Calculated properties

compound	case	theory	remark	result
otherwise H-covered Si(001)-2×1	reaction SiH2CH3* + H* → SiH2* + CH4(g) (elimination from an adsorbed fragment; the group's CH3 leaves with the other site's H) at neighbouring atoms of two dimers in one row (Ge-SiH2CH3 and Ge-H), 2.36 nm² cell	r2SCAN+rVV10	the path's product lies well above the lowest	zero-point correction to the reaction energy (to the separated products) 0.00 eV
clean monoclinic HfO₂(1̄11) surface	etch step *Hf + *OH + HBr(g) → *Hf-Br + H2O(g) (HBr turning OH into H2O; once the site has reacted with 1 HBr), periodic surface cell, 1.31 nm² in area	r2SCAN+rVV10	other bonds change too	zero-point correction to the reaction energy (from the separated reactants to the separated products) 0.05 eV
Si(100)-(2×1), with one Cl on each dimer atom	etch step (*Ge)2(*GeCl)SiCl → the surface without it + SiCl2(g) (SiCl2 leaving, with its neighbour's Cl; Ge in place of three of the site's Si neighbours), 1.18 nm² cell	r2SCAN+rVV10	for the first to leave a perfect terrace	zero-point correction to the reaction energy (to the separated products) -0.11 eV
bare α-Al2O3(0001)	ligand transfer O* + CF4 → O-CF3* + F*, which hands F to a top Al atom (originally bonded to 3 O), 1.37 nm² cell	r2SCAN+rVV10	other bonds change too	zero-point correction to the reaction energy (from the separated reactants to the product) 0.00 eV